Computed values

At the r²SCAN level, Ti6Ge2Si in P-62m (remark: doubtful: it includes the strain energy of another functional's geometry) shows an E_f of -0.71 eV/atom.
According to PET-OMAD-S (machine-learned potential), MgPt6Ag in Fm-3m has an E_f of -0.27 eV/atom.
At the MACE-MPA-0 (machine-learned potential) level, rhombohedral Au₂SnSb in R-3m, rhombohedral shows an E_f of -0.10 eV/atom.
According to LDA, cubic TaWNbRu in F-43m, cubic has an E_f of -0.11 eV/atom.
According to MACE-MPA-0 (machine-learned potential), Na2TlNbO4 in I-42m (remark: doubtful: it relaxed to a cell whose proportions differ from the given one's by over 8%) has an E_f of -2.06 eV/atom.
According to HSE06, CoAg3Zn4 in P4/mmm (remark: doubtful: it includes the strain energy of another functional's geometry) has an E_f of 0.04 eV/atom.
At the HSE06 level, orthorhombic MgCu in Cmcm, orthorhombic (remark: doubtful: it includes the strain energy of another functional's geometry) shows an E_f of -0.06 eV/atom.
At the SevenNet-l3i5+D3(BJ) (machine-learned potential) level, RbK2I3 in P-3m1 shows an E_f of -1.75 eV/atom.
At the RPA@r2SCAN level, orthorhombic ScLiGaAl in Pmmm, orthorhombic shows an E_f of -0.39 eV/atom.
At the r²SCAN level, tetragonal LiCuH in P4/mmm, tetragonal shows an E_f of 0.06 eV/atom.
At the WC level, orthorhombic RbZnAuS₂ in Cmme, orthorhombic (remark: doubtful: it includes the strain energy of another functional's geometry) shows an E_f of -0.76 eV/atom.
According to SevenNet-l3i5 (machine-learned potential), tetragonal MoFe₂AlN in P4/mmm, tetragonal has an E_f of -0.25 eV/atom.